Computed values

Calculations on tetragonal BLaNi [No. 142] with r²SCAN yield a net magnetization of 0.00 μ_B/atom.
Calculations on monoclinic InMoO$_3$ [No. 12] with r²SCAN yield a calculated bandgap of 0.23 eV.
With r²SCAN+rVV10, we obtain for triclinic CuO$_7$TaW [No. 2] a calculated bandgap of 0.64 eV.
With r²SCAN, we obtain for trigonal Cs$_2$F$_6$Re [No. 164] a K$_0$ of 26 GPa.
With r²SCAN, we obtain for rhombohedral K$_2$Nb$_3$O$_{11}$Sb [No. 167] a volume of 12.3 Å³ per atom.
With r²SCAN+rVV10, we obtain for TlSn2Sb [Pmmn] a K$_0$ of 38 GPa.
Calculations on WNi [P4/mmm] with r²SCAN yield a volume of 13.1 Å³ per atom.
Calculations on CoScVS4 [Cm] with r²SCAN+rVV10 yield a calculated bandgap of 0.25 eV.
With r²SCAN, we obtain for Ca3Ag4Si3 [Cmcm] a volume of 21.6 Å³ per atom.
Calculations on Pd3Sn2S2 [R-3m] with r²SCAN+rVV10 yield a shear elastic modulus of 28 GPa and a Young modulus of 76 GPa.
Calculations on MnYC2 [Cmcm] with r²SCAN yield a volume of 12.1 Å³ per atom.
In the lab, F4LiY (I41/a) shows a band gap of 10.0 eV (scheelite). With QSGW with the vertex, we obtain for YLF (F$_4$LiY) a bandgap E$_g$ (QSGW + vertex) of 14.24 eV and a smallest direct gap in vertex-corrected quasiparticle self-consistent GW of 14.24 eV.
Calculations on cubic BeF$_4$Li$_2$ [No. 227] with r²SCAN yield a net magnetization of 0.00 μ_B/atom.
With r²SCAN+rVV10, we obtain for a tetragonal Co$_2$Ge$_2$MoTi(110) slab [No. 112] (without spin polarization) (remark: may be polar) a surface energy of 2.85 J/m².
With r²SCAN, we obtain for triclinic Cl$_4$Cu$_2$FK [No. 2] a volume of 21.5 Å³ per atom.
Calculations on orthorhombic FeIrMn [No. 63] with r²SCAN yield a K$_0$ of 179 GPa.
With r²SCAN+U+rVV10, we obtain for monoclinic Ni$_2$O$_6$RuSn [No. 11] (remark: the magnetic order is undecided) a maximum local magnetic moment of 1.65 μB, a saturation magnetization of 0.00 T and an absolute value of the spin polarization at E$_F$ of 0.00 %.
Calculations on a cubic GaMn$_4$V$_3$(110) slab [No. 229] with PBEsol yield a surface energy of 2.90 J/m².
With r²SCAN+rVV10, we obtain for triclinic Bi$_2$Ge$_2$Hg [No. 1] a net magnetization of 0.00 μ_B/atom.
With r²SCAN, we obtain for a tetragonal CoFe$_3$Lu$_2$Si$_4$(106) slab [No. 129] a WF of 4.10 eV.
With r²SCAN, we obtain for monoclinic Cu$_3$SiTe [No. 13] a net magnetization of 0.00 μ_B/atom.
Calculations on monoclinic P$_2$Si$_3$Zn [No. 5] with LAK yield a K$_0$ of 93 GPa.
With AFQMC on cohesion (with the RPA's size correction), we obtain for monoclinic N$_6$Sc$_5$Y [No. 12] an AFQMC cohesive energy of 6.51 eV atom⁻¹ and a correlation share of E$_{coh}$ of 39 %.
With r²SCAN+U, we obtain for LiCaCu3Os3O12 [R-3] (remark: the magnetic order is undecided) a net magnetization of 0.20 μ_B/atom.
With PBEsol, we obtain for a rhombohedral Mn$_7$Nb$_4$Zr$_2$(10$\bar{1}$1) slab [No. 166] (without spin polarization) a surface energy of 2.96 J/m².
Calculations on monoclinic AuGe$_2$RhS$_6$ [No. 7] with r²SCAN+rVV10 yield a volume of 20.9 Å³ per atom.
With r²SCAN, we obtain for orthorhombic In$_2$O$_3$W [No. 63] a net magnetization of 0.00 μ_B/atom.
Calculations on SnSi6 [P-3m1] with r²SCAN yield a volume of 21.5 Å³ per atom.
With r²SCAN+rVV10, we obtain for orthorhombic Bi$_2$GaZr$_5$ [No. 62] a D$_{calc}$ of 8.74 g/cm^3, a ΔE vs. competing phases of 26 meV atom⁻¹, a cohesive energy per atom of 5.31 eV atom⁻¹ and an electronic density of states at the Fermi level N(E$_F$) of 0.53 per eV per atom.
Calculations on Cs4WS5 [P21/m] with r²SCAN yield a D$_{calc}$ of 3.46 g/cm^3, a ΔE vs. competing phases of 57 meV atom⁻¹ and a cohesive energy per atom of 3.71 eV atom⁻¹.
With r²SCAN+rVV10, we obtain for monoclinic FeInIrS$_5$ [No. 9] a D$_{calc}$ of 6.46 g/cm^3, a ΔE vs. competing phases of 154 meV atom⁻¹ and a cohesive energy per atom of 4.28 eV atom⁻¹.
Calculations on NiMoO3 [P1] with r²SCAN+U yield a maximum local magnetic moment of 1.67 μB, a saturation magnetization of 0.00 T and an energy of the lowest non-ferromagnetic order relative to the ferromagnetic state of -36 meV per magnetic atom.